DFT results

- wurtzite AlN, complex formed by N-site S and a N self-interstitial, q = 0, point group Cs: HSE06 at r²SCAN's lattice bond length r(S–N) at the defect centre (72-site cell, one-point Brillouin-zone sampling) 1.673 Å